DFT results

| crystal | symmetry | method | result |
|---|---|---|---|
| AlRu₂Sc | P4/mmm | DFT-r2SCAN | resistivity times mean free path along worst axis 7.51 ×10⁻¹⁶ Ω m² |
| FeZr₄Si | P4/mcc | DFT-r2SCAN | resistivity times mean free path along worst axis 37.3 ×10⁻¹⁶ Ω m²; spin polarisation of current 8 % |
| In₅Ca₆Ge | Cmmm | DFT-r2SCAN | resistivity times mean free path along worst axis 21.0 ×10⁻¹⁶ Ω m² |
| AgCoLa₅ | C2/c | DFT-r2SCAN | resistivity times mean free path along worst axis 42.4 ×10⁻¹⁶ Ω m² |
| AlY₅Te₄ | I4/m | r²SCAN+rVV10 | resistivity times mean free path along worst axis 28.9 ×10⁻¹⁶ Ω m² |
| Ni₃P | P4₂/n | DFT-r2SCAN | resistivity times mean free path along worst axis 27.5 ×10⁻¹⁶ Ω m² |
| InZnRh₄Sc₂ | P4/mmm | DFT-r2SCAN | resistivity times mean free path along worst axis 16.1 ×10⁻¹⁶ Ω m² |
| GaAu₂Ag₈ | C2/m | DFT-r2SCAN | resistivity times mean free path along worst axis 12.2 ×10⁻¹⁶ Ω m² |
| TaMnFe2C | P4/mmm | DFT-r2SCAN | resistivity times mean free path along worst axis 48.0 ×10⁻¹⁶ Ω m² |
| InZn₈ | I4/mmm | DFT-r2SCAN | resistivity times mean free path along worst axis 6.78 ×10⁻¹⁶ Ω m² |
| Sn₂Au₇Ge₂ | C2/m | DFT-r2SCAN | resistivity times mean free path along worst axis 23.6 ×10⁻¹⁶ Ω m² |
| Al₇Cu₂Ba₃ | R3̄m | DFT-r2SCAN | resistivity times mean free path along worst axis 17.7 ×10⁻¹⁶ Ω m² |
| In₂Rh₃La | P6/mmm | DFT-r2SCAN | resistivity times mean free path along worst axis 20.7 ×10⁻¹⁶ Ω m² |
| Hf₅Ge₃ | P6₃/mcm | DFT-r2SCAN | resistivity times mean free path along worst axis 31.7 ×10⁻¹⁶ Ω m² |
| Gd₃CeS₄ | C2/m | DFT-r2SCAN | resistivity times mean free path along worst axis 25.7 ×10⁻¹⁶ Ω m²; spin polarisation of current 44 % |
| InAu₃Y | Pmmn | DFT-r2SCAN | resistivity times mean free path along worst axis 19.1 ×10⁻¹⁶ Ω m² |
| Zn₂CuPt₂CoTi₂ | P4̄m2 | DFT-r2SCAN | resistivity times mean free path along worst axis 15.1 ×10⁻¹⁶ Ω m² |
| Ba6Au5P | Immm | DFT-r2SCAN | resistivity times mean free path along worst axis 30.1 ×10⁻¹⁶ Ω m² |
| Au₅MnY₃ | R3̄ | DFT-r2SCAN | resistivity times mean free path along worst axis 38.1 ×10⁻¹⁶ Ω m² |
| EuPd3Al2 | P6/mmm | DFT-r2SCAN | resistivity times mean free path along worst axis 33.4 ×10⁻¹⁶ Ω m²; spin polarisation of current -23 % |
| Pd₈HfMg₂ | C2/m | DFT-r2SCAN | resistivity times mean free path along worst axis 21.3 ×10⁻¹⁶ Ω m² |
| Pt₆YCa₅ | Cmmm | DFT-r2SCAN | resistivity times mean free path along worst axis 26.5 ×10⁻¹⁶ Ω m² |
| ZnAuSc | Immm | DFT-r2SCAN | resistivity times mean free path along worst axis 18.0 ×10⁻¹⁶ Ω m² |
| Sc3GaCN | P-3m1 | DFT-r2SCAN | resistivity times mean free path along worst axis 445 ×10⁻¹⁶ Ω m²; spin polarisation of current 4 % |
| Sn₂AuAgLa₂ | P3m1 | DFT-r2SCAN | resistivity times mean free path along worst axis 593 ×10⁻¹⁶ Ω m² |
| Rh₃V₂Nb | P4/mmm | DFT-r2SCAN | resistivity times mean free path along worst axis 18.8 ×10⁻¹⁶ Ω m² |
| Zn₃RuY₄ | P4/mmm | DFT-r2SCAN | resistivity times mean free path along worst axis 17.1 ×10⁻¹⁶ Ω m² |
| Au₆PdTi₂ | C2/m | DFT-r2SCAN | resistivity times mean free path along worst axis 39.9 ×10⁻¹⁶ Ω m² |
| Ni₃Co | I4/mmm | DFT-r2SCAN | resistivity times mean free path along worst axis 6.88 ×10⁻¹⁶ Ω m²; spin polarisation of current 50 % |
| Pt₄Fe₃W₂ | C2/m | DFT-r2SCAN | resistivity times mean free path along worst axis 24.8 ×10⁻¹⁶ Ω m²; spin polarisation of current -18 % |
| GaZn₃Ir₂Ba₂ | Cm | DFT-r2SCAN | resistivity times mean free path along worst axis 32.9 ×10⁻¹⁶ Ω m² |
| Ni₂ZrCa | P4/mmm | DFT-r2SCAN | resistivity times mean free path along worst axis 16.7 ×10⁻¹⁶ Ω m² |